{"compound": "Ag7Cd", "space_group": "Fmmm", "method": "PET-OMAD-S (machine-learned potential)", "mean atomic volume [Å³ per atom]": 17.0}